Calculations on cubic MoTc in Pm-3m with r²SCAN yield a charge-current spin polarization P_j (majority spin positive) of 0.00 %, a lowest intraband plasma frequency over all polarization directions of 8.79 eV, a highest Drude plasma frequency along any direction of 8.79 eV, a bulk resistivity times mean free path, ρ_0λ of 4.3 10⁻¹⁶ Ω m², a ρ_0λ along the optimal transport axis of 4.3 10⁻¹⁶ Ω m² and a resistivity–mean free path product along the least favorable axis of 4.3 10⁻¹⁶ Ω m².
With r²SCAN, we obtain for trigonal HfCo3Al2 in P-3m1 a charge-current spin polarization P_j (majority spin positive) of 0.00 %, a lowest intraband plasma frequency over all polarization directions of 2.85 eV, a highest Drude plasma frequency along any direction of 3.16 eV, a bulk resistivity times mean free path, ρ_0λ of 23.7 10⁻¹⁶ Ω m², a ρ_0λ along the optimal transport axis of 22.7 10⁻¹⁶ Ω m² and a resistivity–mean free path product along the least favorable axis of 26.2 10⁻¹⁶ Ω m².
Calculations on parkerite-type Rh3Bi2S2 with r²SCAN+rVV10 yield a charge-current spin polarization P_j (majority spin positive) of 0.00 %, an rms electron velocity at the Fermi level of 3.93 10⁵ m/s, a lowest intraband plasma frequency over all polarization directions of 1.84 eV, a bulk resistivity times mean free path, ρ_0λ of 34.5 10⁻¹⁶ Ω m², a ρ_0λ along the optimal transport axis of 24.9 10⁻¹⁶ Ω m² and a resistivity–mean free path product along the least favorable axis of 62.4 10⁻¹⁶ Ω m².
Calculations on rhombohedral Bi4SeS2 in R-3m with r²SCAN+rVV10 yield a charge-current spin polarization P_j (majority spin positive) of 0.00 %, an rms electron velocity at the Fermi level of 4.18 10⁵ m/s, a lowest intraband plasma frequency over all polarization directions of 0.84 eV, a bulk resistivity times mean free path, ρ_0λ of 126.9 10⁻¹⁶ Ω m², a ρ_0λ along the optimal transport axis of 97.8 10⁻¹⁶ Ω m² and a resistivity–mean free path product along the least favorable axis of 314.1 10⁻¹⁶ Ω m².
Calculations on tetragonal ScZrN2 in P4/mmm with r²SCAN yield a charge-current spin polarization P_j (majority spin positive) of 0.00 %, a lowest intraband plasma frequency over all polarization directions of 6.50 eV, a highest Drude plasma frequency along any direction of 6.55 eV, a bulk resistivity times mean free path, ρ_0λ of 11.1 10⁻¹⁶ Ω m², a ρ_0λ along the optimal transport axis of 11.0 10⁻¹⁶ Ω m² and a resistivity–mean free path product along the least favorable axis of 11.2 10⁻¹⁶ Ω m².
Calculations on orthorhombic SrPtSn in Pnma with r²SCAN yield a charge-current spin polarization P_j (majority spin positive) of 0.00 %, a lowest intraband plasma frequency over all polarization directions of 2.84 eV, a highest Drude plasma frequency along any direction of 3.85 eV, a bulk resistivity times mean free path, ρ_0λ of 24.0 10⁻¹⁶ Ω m², a ρ_0λ along the optimal transport axis of 19.7 10⁻¹⁶ Ω m² and a resistivity–mean free path product along the least favorable axis of 32.7 10⁻¹⁶ Ω m².
Calculations on orthorhombic YAl in Cmcm with r²SCAN yield a charge-current spin polarization P_j (majority spin positive) of 36 %, a lowest intraband plasma frequency over all polarization directions of 2.71 eV, a highest Drude plasma frequency along any direction of 3.65 eV, a bulk resistivity times mean free path, ρ_0λ of 19.7 10⁻¹⁶ Ω m², a ρ_0λ along the optimal transport axis of 15.3 10⁻¹⁶ Ω m² and a resistivity–mean free path product along the least favorable axis of 28.2 10⁻¹⁶ Ω m².
With r²SCAN, we obtain for rhombohedral In3Se2 in R-3m a charge-current spin polarization P_j (majority spin positive) of 0.00 %, a lowest intraband plasma frequency over all polarization directions of 2.27 eV, a highest Drude plasma frequency along any direction of 3.06 eV, a bulk resistivity times mean free path, ρ_0λ of 34.6 10⁻¹⁶ Ω m², a ρ_0λ along the optimal transport axis of 31.5 10⁻¹⁶ Ω m² and a resistivity–mean free path product along the least favorable axis of 43.2 10⁻¹⁶ Ω m².
With r²SCAN, we obtain for Au5CdAl2 in Immm a charge-current spin polarization P_j (majority spin positive) of 0.00 %, a lowest intraband plasma frequency over all polarization directions of 6.35 eV, a highest Drude plasma frequency along any direction of 7.05 eV, a bulk resistivity times mean free path, ρ_0λ of 11.8 10⁻¹⁶ Ω m², a ρ_0λ along the optimal transport axis of 10.6 10⁻¹⁶ Ω m² and a resistivity–mean free path product along the least favorable axis of 13.8 10⁻¹⁶ Ω m².
Calculations on YAl3Ge3 in P63/mmc with r²SCAN yield a charge-current spin polarization P_j (majority spin positive) of 0.00 %, a lowest intraband plasma frequency over all polarization directions of 1.95 eV, a highest Drude plasma frequency along any direction of 1.97 eV, a bulk resistivity times mean free path, ρ_0λ of 69.3 10⁻¹⁶ Ω m², a ρ_0λ along the optimal transport axis of 59.2 10⁻¹⁶ Ω m² and a resistivity–mean free path product along the least favorable axis of 105.0 10⁻¹⁶ Ω m².
Calculations on B2 ScPd with r²SCAN yield a charge-current spin polarization P_j (majority spin positive) of 0.00 %, a lowest intraband plasma frequency over all polarization directions of 6.82 eV, a highest Drude plasma frequency along any direction of 6.82 eV, a bulk resistivity times mean free path, ρ_0λ of 7.8 10⁻¹⁶ Ω m², a ρ_0λ along the optimal transport axis of 7.8 10⁻¹⁶ Ω m² and a resistivity–mean free path product along the least favorable axis of 7.8 10⁻¹⁶ Ω m².
Calculations on NbMo7 in Fm-3m with r²SCAN yield a charge-current spin polarization P_j (majority spin positive) of 0.00 %, a lowest intraband plasma frequency over all polarization directions of 6.87 eV, a highest Drude plasma frequency along any direction of 6.87 eV, a bulk resistivity times mean free path, ρ_0λ of 5.6 10⁻¹⁶ Ω m², a ρ_0λ along the optimal transport axis of 5.6 10⁻¹⁶ Ω m² and a resistivity–mean free path product along the least favorable axis of 5.6 10⁻¹⁶ Ω m².
Calculations on rhombohedral InSn2S4 in R-3m with r²SCAN+rVV10 yield a charge-current spin polarization P_j (majority spin positive) of 0.00 %, an rms electron velocity at the Fermi level of 4.44 10⁵ m/s, a lowest intraband plasma frequency over all polarization directions of 2.41 eV, a bulk resistivity times mean free path, ρ_0λ of 28.5 10⁻¹⁶ Ω m², a ρ_0λ along the optimal transport axis of 24.6 10⁻¹⁶ Ω m² and a resistivity–mean free path product along the least favorable axis of 41.8 10⁻¹⁶ Ω m².
Calculations on monoclinic Mg6TlIn3 in P2_1/m with r²SCAN yield a charge-current spin polarization P_j (majority spin positive) of 0.00 %, a lowest intraband plasma frequency over all polarization directions of 5.89 eV, a highest Drude plasma frequency along any direction of 6.85 eV, a bulk resistivity times mean free path, ρ_0λ of 12.5 10⁻¹⁶ Ω m², a ρ_0λ along the optimal transport axis of 11.3 10⁻¹⁶ Ω m² and a resistivity–mean free path product along the least favorable axis of 14.3 10⁻¹⁶ Ω m².
Calculations on monoclinic KTa2Te4 in C2/m with r²SCAN+rVV10 yield a charge-current spin polarization P_j (majority spin positive) of 0.00 %, an rms electron velocity at the Fermi level of 2.46 10⁵ m/s, a lowest intraband plasma frequency over all polarization directions of 1.01 eV, a bulk resistivity times mean free path, ρ_0λ of 49.1 10⁻¹⁶ Ω m², a ρ_0λ along the optimal transport axis of 27.9 10⁻¹⁶ Ω m² and a resistivity–mean free path product along the least favorable axis of 100.5 10⁻¹⁶ Ω m².
With r²SCAN+rVV10, we obtain for trigonal Mg2Ni2Sn in P-3m1 a charge-current spin polarization P_j (majority spin positive) of 0.00 %, an rms electron velocity at the Fermi level of 6.70 10⁵ m/s, a lowest intraband plasma frequency over all polarization directions of 4.76 eV, a bulk resistivity times mean free path, ρ_0λ of 10.0 10⁻¹⁶ Ω m², a ρ_0λ along the optimal transport axis of 8.8 10⁻¹⁶ Ω m² and a resistivity–mean free path product along the least favorable axis of 13.9 10⁻¹⁶ Ω m².
With r²SCAN, we obtain for tetragonal ordered Ag2Te0.5Se2.5 in I4/m a charge-current spin polarization P_j (majority spin positive) of 0.00 %, a lowest intraband plasma frequency over all polarization directions of 3.41 eV, a highest Drude plasma frequency along any direction of 4.92 eV, a bulk resistivity times mean free path, ρ_0λ of 17.6 10⁻¹⁶ Ω m², a ρ_0λ along the optimal transport axis of 12.0 10⁻¹⁶ Ω m² and a resistivity–mean free path product along the least favorable axis of 23.1 10⁻¹⁶ Ω m².
With r²SCAN, we obtain for monoclinic Pd4Cu3 in C2/m a charge-current spin polarization P_j (majority spin positive) of 0.00 %, a lowest intraband plasma frequency over all polarization directions of 4.73 eV, a highest Drude plasma frequency along any direction of 6.09 eV, a bulk resistivity times mean free path, ρ_0λ of 9.8 10⁻¹⁶ Ω m², a ρ_0λ along the optimal transport axis of 7.0 10⁻¹⁶ Ω m² and a resistivity–mean free path product along the least favorable axis of 13.0 10⁻¹⁶ Ω m².
Calculations on hexagonal Nb2Co3Ge in P6_3/mmc with r²SCAN yield a charge-current spin polarization P_j (majority spin positive) of 14 %, a lowest intraband plasma frequency over all polarization directions of 2.44 eV, a highest Drude plasma frequency along any direction of 4.05 eV, a bulk resistivity times mean free path, ρ_0λ of 15.8 10⁻¹⁶ Ω m², a ρ_0λ along the optimal transport axis of 9.3 10⁻¹⁶ Ω m² and a resistivity–mean free path product along the least favorable axis of 24.3 10⁻¹⁶ Ω m².
Calculations on trigonal GeTe2 in P-3m1 with r²SCAN+D4 yield a charge-current spin polarization P_j (majority spin positive) of 0.00 %, an rms electron velocity at the Fermi level of 11.66 10⁵ m/s, an ω_p (E ∥ a) of 7.66 eV, a Drude plasma frequency for E ∥ b of 7.66 eV, a c-axis plasma frequency of 8.90 eV and a lowest intraband plasma frequency over all polarization directions of 7.66 eV.
With r²SCAN, we obtain for orthorhombic Hf2ZnN in Cmcm a charge-current spin polarization P_j (majority spin positive) of 0.00 %, a lowest intraband plasma frequency over all polarization directions of 2.76 eV, a highest Drude plasma frequency along any direction of 4.59 eV, a bulk resistivity times mean free path, ρ_0λ of 18.1 10⁻¹⁶ Ω m², a ρ_0λ along the optimal transport axis of 10.1 10⁻¹⁶ Ω m² and a resistivity–mean free path product along the least favorable axis of 32.9 10⁻¹⁶ Ω m².
With r²SCAN, we obtain for Li3Sc2 in I4/mmm a charge-current spin polarization P_j (majority spin positive) of 0.00 %, a lowest intraband plasma frequency over all polarization directions of 2.39 eV, a highest Drude plasma frequency along any direction of 2.87 eV, a bulk resistivity times mean free path, ρ_0λ of 18.5 10⁻¹⁶ Ω m², a ρ_0λ along the optimal transport axis of 17.1 10⁻¹⁶ Ω m² and a resistivity–mean free path product along the least favorable axis of 22.2 10⁻¹⁶ Ω m².
With r²SCAN, we obtain for Pd3Se4 in Fd-3m a charge-current spin polarization P_j (majority spin positive) of 0.00 %, a lowest intraband plasma frequency over all polarization directions of 2.86 eV, a highest Drude plasma frequency along any direction of 2.86 eV, a bulk resistivity times mean free path, ρ_0λ of 23.7 10⁻¹⁶ Ω m², a ρ_0λ along the optimal transport axis of 23.7 10⁻¹⁶ Ω m² and a resistivity–mean free path product along the least favorable axis of 23.7 10⁻¹⁶ Ω m².
Calculations on orthorhombic Mg2Ni2Ge in Immm with r²SCAN yield a charge-current spin polarization P_j (majority spin positive) of 0.00 %, a lowest intraband plasma frequency over all polarization directions of 3.25 eV, a highest Drude plasma frequency along any direction of 8.02 eV, a bulk resistivity times mean free path, ρ_0λ of 12.7 10⁻¹⁶ Ω m², a ρ_0λ along the optimal transport axis of 6.3 10⁻¹⁶ Ω m² and a resistivity–mean free path product along the least favorable axis of 27.5 10⁻¹⁶ Ω m².
With PBEsol, we obtain for NdMo6Se8 in R-3 a charge-current spin polarization P_j (majority spin positive) of 0.00 % and a plasma frequency anisotropy ω_p,max/ω_p,mid of 1.57.
With r²SCAN, we obtain for YZr3N4 in Pm-3m a charge-current spin polarization P_j (majority spin positive) of 0.00 %, a lowest intraband plasma frequency over all polarization directions of 7.27 eV, a highest Drude plasma frequency along any direction of 7.27 eV, a bulk resistivity times mean free path, ρ_0λ of 9.0 10⁻¹⁶ Ω m², a ρ_0λ along the optimal transport axis of 9.0 10⁻¹⁶ Ω m² and a resistivity–mean free path product along the least favorable axis of 9.0 10⁻¹⁶ Ω m².
Calculations on rock-salt TaC with r²SCAN yield a charge-current spin polarization P_j (majority spin positive) of 0.00 %, a lowest intraband plasma frequency over all polarization directions of 8.48 eV, a highest Drude plasma frequency along any direction of 8.48 eV, a bulk resistivity times mean free path, ρ_0λ of 7.0 10⁻¹⁶ Ω m², a ρ_0λ along the optimal transport axis of 7.0 10⁻¹⁶ Ω m² and a resistivity–mean free path product along the least favorable axis of 7.0 10⁻¹⁶ Ω m².
With r²SCAN, we obtain for Sc2Zn3 in I4/mmm a charge-current spin polarization P_j (majority spin positive) of 0.00 %, a lowest intraband plasma frequency over all polarization directions of 2.79 eV, a highest Drude plasma frequency along any direction of 4.31 eV, a bulk resistivity times mean free path, ρ_0λ of 17.6 10⁻¹⁶ Ω m², a ρ_0λ along the optimal transport axis of 14.9 10⁻¹⁶ Ω m² and a resistivity–mean free path product along the least favorable axis of 27.5 10⁻¹⁶ Ω m².
Calculations on tetragonal Ca2Cu6P5 in I4/mmm with r²SCAN yield a charge-current spin polarization P_j (majority spin positive) of 0.00 %, a lowest intraband plasma frequency over all polarization directions of 2.17 eV, a highest Drude plasma frequency along any direction of 3.40 eV, a bulk resistivity times mean free path, ρ_0λ of 31.9 10⁻¹⁶ Ω m², a ρ_0λ along the optimal transport axis of 26.3 10⁻¹⁶ Ω m² and a resistivity–mean free path product along the least favorable axis of 55.5 10⁻¹⁶ Ω m².
Calculations on orthorhombic Sr2Au3Sb in Imm2 with r²SCAN yield a charge-current spin polarization P_j (majority spin positive) of 0.00 %, a lowest intraband plasma frequency over all polarization directions of 0.86 eV, a highest Drude plasma frequency along any direction of 4.80 eV, a bulk resistivity times mean free path, ρ_0λ of 30.9 10⁻¹⁶ Ω m², a ρ_0λ along the optimal transport axis of 18.7 10⁻¹⁶ Ω m² and a resistivity–mean free path product along the least favorable axis of 585.9 10⁻¹⁶ Ω m².
Calculations on trigonal Ba2Pd12As7 in P-3 with r²SCAN yield a charge-current spin polarization P_j (majority spin positive) of 0.00 %, a lowest intraband plasma frequency over all polarization directions of 2.20 eV, a highest Drude plasma frequency along any direction of 3.47 eV, a bulk resistivity times mean free path, ρ_0λ of 21.2 10⁻¹⁶ Ω m², a ρ_0λ along the optimal transport axis of 13.5 10⁻¹⁶ Ω m² and a resistivity–mean free path product along the least favorable axis of 29.5 10⁻¹⁶ Ω m².
With r²SCAN, we obtain for tetragonal TiAl3 in I4/mmm a charge-current spin polarization P_j (majority spin positive) of 0.00 %, a lowest intraband plasma frequency over all polarization directions of 2.26 eV, a highest Drude plasma frequency along any direction of 3.77 eV, a bulk resistivity times mean free path, ρ_0λ of 21.4 10⁻¹⁶ Ω m², a ρ_0λ along the optimal transport axis of 17.0 10⁻¹⁶ Ω m² and a resistivity–mean free path product along the least favorable axis of 44.2 10⁻¹⁶ Ω m².